Within MACE-MPA-0 (machine-learned potential), TaVIr6 [P-6m2] is found to have a bulk modulus of 352 GPa. Within LDA, Fe2CrScC [P4/mmm, no. 123] (remark: without LO-TO splitting) is found to have a highest zone-center phonon of 705 cm⁻¹. Co8Ru [I4/mmm, no. 139] was studied in r²SCAN, where its volume equals 11.3 Å³ per atom. Nb2CoCu [I4/mmm] (+3% uniaxial strain along [110], other dimensions held) was studied in HSE, where its density of states within about 0.2 eV of the Fermi level equals 0.718 states/eV per atom, its energy relative to the unstrained cell equals 12.37 meV/atom and its uniaxial stress, positive in tension equals 8.816 GPa. TiBi2FeO6 [R3] was studied in GGA-PBEsol, where its elastic constant C13 equals 75.20 GPa, its elastic constant C33 equals 107.9 GPa, its elastic constant C44 equals 31.64 GPa, its largest spin moment on one atom equals 3.408 μB, its Poisson's ratio (Hill average) equals 0.379 and its longitudinal speed of sound in a polycrystal equals 4.163 km/s. CrSn2Te2F2 [P-4m2, no. 115] was studied in HSEsol (remark: not the ground state), where its magnetic moment equals 0.00 μB per atom. Within r²SCAN, Ba5Bi2O2 [P4/mmm] is found to have a volume of 34.4 Å³ per atom. Ag2Au7 [P-31m, no. 162] was studied in HSE, where its formation energy equals -0.03 eV per atom.